Compound, Symmetry, System, Functional, Result
FeSbSe, P21/c, -, r2SCAN+rVV10, net magnetic moment 0.00 μB/atom
CdZn3Se4, I-42m, neutral Cd vacancy, r2SCAN+rVV10, change of the net moment by a vacancy 0.00 μB
orthorhombic CuPd3Ca4, No. 25, -, r2SCAN, shear modulus 22 GPa; Young's modulus 59 GPa
tetragonal TcSc2Si2, No. 127, -, r2SCAN, density 4.87 g/cm³; energy above competing phases 2 meV/atom; cohesive energy 5.55 eV/atom; states at Fermi level 0.46 per eV per atom
orthorhombic CuNiFeGe2, No. 51, -, r2SCAN, volume 13.1 Å³/atom
tetragonal In4CuLi, No. 97, (312) surface, r2SCAN, surface energy 0.53 J/m2
Co3P, I-4, -, r2SCAN, shear modulus 77 GPa; Young's modulus 206 GPa
Sc2AlSi2, P4/mbm, no spin, r2SCAN+rVV10, bulk modulus 109 GPa
MnMgO3 ilmenite, -, "neutral Mn monovacancy, Mn-rich", r2SCAN+U, formation energy 10.91 eV
trigonal Al2NbTi3, No. 164, (01-11) surface, r2SCAN, surface energy 2.25 J/m2
monoclinic La2C3N6, No. 12, -, r2SCAN, shear modulus 30 GPa; Young's modulus 80 GPa
Zn2Si2As3P, C2, -, HSE06, calculated band gap 1.79 eV
cubic Mo2MgO4, No. 227, "bands: r2scan, kelvin: 600", r2SCAN+DMFT on the frontier bands at 600 K, instantaneous local moment along one axis by DMFT on the frontier bands 2.92 μB
CuAl, Pm-3m, (210) surface, r2SCAN, surface energy 1.11 J/m2
sulvanite-type copper vanadium selenide, -, -, r2SCAN, volume 21.7 Å³/atom
rhombohedral AlRh3Y2, No. 166, (11-23) surface, r2SCAN+rVV10, work function 3.73 eV
triclinic Ni6O7, No. 2, -, r2SCAN+U, calculated least direct gap 0.63 eV
triclinic Pd13Ge2, No. 2, -, r2SCAN, adsorption energy of H by r2SCAN -0.73 eV; adsorption energy of CO by r2SCAN -2.259 eV; adsorption energy of H less that of CO by r2SCAN 1.53 eV
trigonal Li2TeCl6, No. 162, -, r2SCAN+D4, net magnetic moment 0.00 μB/atom
tetragonal CrHf5Sb2, No. 140, -, r2SCAN, volume 20.8 Å³/atom
orthorhombic CdMg2S3, No. 43, -, "an optimally tuned hybrid (PBE-based, with a spin-orbit correction)", "calculated excess of the least direct gap over the band gap, by the optimally tuned hybrid 0.00 eV"
Ag2VO2(AsO4), P-1, -, HSE06, calculated band gap 2.89 eV
inverse spinel magnesium indium oxide, No. 74, neutral O monovacancy, r2SCAN, change of the net moment by a vacancy 0.00 μB
monoclinic Sr2GeSe4, No. 11, (11-2) surface, r2SCAN+rVV10, surface energy 0.47 J/m2